Computed values

With r2SCAN, we obtain for the Cl_C defect in CN3Zr4 [P-1] (1/4 substitution) a density of states N(E) averaged over approximately EF ± 0.4 eV of 0.303 states/eV per atom.
With r2SCAN, we obtain for Co3Fe4Ni2Pt(1 1 0) [P4mm] (film 8.0 angstroms in thickness) a net magnetic moment μ of 1.92 μB per atom.
Calculations on S5Sc6Se [C2/m] with SevenNet-l3i5 (machine-learned potential) (remark: without LO-TO splitting) yield a highest phonon wavenumber at q = 0 (without LO–TO splitting) of 354 cm^-1.
With r2SCAN, we obtain for CFe3Sn [Pm-3m] a density of states N(E) averaged over approximately EF ± 0.4 eV of 0.806 states/eV per atom.
With LDA (VWN), we obtain for a nanosheet of Se2Si [P-4m2] (2-layer) an electron effective mass m* of 0.22 mₑ.
With HSE06, we obtain for a neutral Mo vacancy in MoCoGe4 [Pmc21] (24-atom cell, from the pure elements) (remark: doubtful: it includes the strain energy of another functional's geometry) a formation enthalpy of 1.82 eV.
With PBEsol, we obtain for the neutral Ga_i defect in Ga4La2PtZn3 [P-4m2] (cell size N_atoms = 30) a density of states N(E) averaged over approximately EF ± 0.4 eV of 0.355 states/eV per atom.
With r2SCAN+rVV10, we obtain for the Pt_Ni defect in B2Cr2Ni [Immm] (1/7 substitution) a substitutional energy of 1.33 eV.
With rev-vdW-DF2, we obtain for Nb3SnS8 [Cm] (remark: doubtful: the average over energy may be far from the value at the Fermi level itself, and can even change the other way) a density of states N(E) averaged over approximately EF ± 0.4 eV of 0.615 states/eV per atom.
With HISS, we obtain for the Sb_Se defect in S3SeSnTi [Imm2] (1/6 substitution) a density of states N(E) averaged over approximately EF ± 0.4 eV of 0.126 states/eV per atom.
Calculations on Ga substituting for Si in La3CuAl3Si2 [P31m] (1 in 6) with SOGGA yield a substitutional energy of 0.38 eV.
With r2SCAN+rVV10, we obtain for Cu substituting for Fe in Mn3FeP2 [Pm] (1 in 4) (remark: doubtful) a max. atomic spin moment ms of 3.647 μ_B.
With PBEsol, we obtain for the Cu_Co defect in CoRu5 [P-3m1] (25% Cu doping) a density of states N(E) averaged over approximately EF ± 0.4 eV of 0.901 states/eV per atom, a spin polarisation near the Fermi level of -2.27 % and a max. atomic spin moment ms of 1.198 μ_B.
With WC, we obtain for Ag2KRbTe2(11-20) [P-3m1] (film 11.8 angstroms in thickness) an electron affinity χ of 2.81 eV.
Calculations on GaI5Rb4 [I4] with rev-vdW-DF2 (remark: doubtful: it includes the strain energy of another functional's geometry) yield a ΔHf of -1.51 eV/atom.
With r2SCAN, we obtain for Cu3Ni2Ru2 [R3m] a density of states N(E) averaged over approximately EF ± 0.2 eV of 0.948 states/eV per atom.
Calculations on C2GeHf4P [P-6m2] with HISS yield a density of states N(E) averaged over approximately EF ± 0.4 eV of 0.240 states/eV per atom.
With r2SCAN, we obtain for the Pb_Ni defect in NiO4W [P2/c] (1/4 substitution) (remark: not the ground state) a substitutional energy of 1.29 eV.
Calculations on Al6Hf3ScZn2 [R3m] with PBEsol yield a ΔHf of -0.45 eV/atom.
Calculations on CoP2Ru(0 0 1) [P2_1/m] (film 5.8 angstroms in thickness) with optPBE-vdW (remark: doubtful: it includes the strain energy of another functional's geometry) yield a surface energy per unit area of 1.71 J m-2.
With optB88-vdW, we obtain for the Si_Al defect in AlB2N3 [P6_3mc] (12.5% Si doping) a M_tot per cell of 1 μ_B and a max. atomic spin moment ms of 0.202 μ_B.
With r2SCAN, we obtain for Mn substituting for Ta (3-fold site) in Ta2NbMoC3 [R3m] (1 in 8) a cell length a of 3.084 Å, a lattice parameter c of 30.47 Å, a mean dopant–neighbour distance over the 3 closest atoms of 2.147 Å and a volumetric strain based on volume per atom of -0.952 %.
With HSE06, we obtain for a neutral Cu vacancy (next to 4 Ag and 8 Cu) in IrAgCu6 [P4/mmm] (32-atom cell) a density of states N(E) averaged over approximately EF ± 0.4 eV of 0.326 states/eV per atom.
Calculations on AgAu4Pt(0 1 0) [Cmc2_1] (film 7.4 angstroms in thickness) with EAM (force field) (remark: doubtful: the cells may differ in a second way, such as a distortion that only some of them made, so their differences needn't come from the stated change) yield a surface energy per unit area of 1.11 J m-2.
With r2SCAN, we obtain for Cl substituting for O in Ba2Mn2As2O [C2/m] (1 in 4) (remark: doubtful) a M_tot per cell of 0.001 μ_B and a max. atomic spin moment ms of 4.012 μ_B.
Calculations on the In_Zn defect in Ba3Pd4Zn4 [I-42m] (1/12 substitution) with r2SCAN yield a cell length a of 8.044 Å, a lattice parameter c of 8.044 Å, a mean dopant–neighbour distance over the 4 closest atoms of 2.733 Å and a volumetric strain based on volume per atom of 1.287 %.
With GW (G0W0 from HSE06), we obtain for Ag2CdGeS4 [Pmn2_1] a computed max. energy gap near EF of 1.903 eV and a computed ε(lowest unoccupied) − ε(highest occupied) of 1.903 eV. In experiments on Ag2CdGeS4 (orthorhombic, Pna2_1, Pna21), the band gap is 2.32 eV.
Calculations on the In_Cd defect in chalcopyrite As2CdGe [I-42d] (1/10 substitution) with r2SCAN+rVV10 (remark: doubtful) yield a substitutional energy of 0.45 eV.
Calculations on the neutral V_Ag defect in Ag2AlPd2 [I4/mmm] (cell size N_atoms = 25) with r2SCAN yield a density of states N(E) averaged over approximately EF ± 0.4 eV of 0.244 states/eV per atom.
Calculations on the (010) surface of In5P2As2Sb [Cm] (8.6 Å film) with HISS yield a valence band maximum below the vacuum level of 5.59 eV.
With r2SCAN, we obtain for the neutral V_Te defect in Pb2SeTe [Pmmn] (cell size N_atoms = 32) a mean outward displacement of first-shell atoms from the defect site of -0.132 Å and a maximum host-atom displacement of 0.511 Å.
Calculations on the neutral V_Zn defect (site 2 of 2) in MnNiZn6 [P4/mmm] (32-site supercell, all Δμ = 0 relative to the elemental phases) with SevenNet-0 (machine-learned potential) yield a formation enthalpy of 0.73 eV.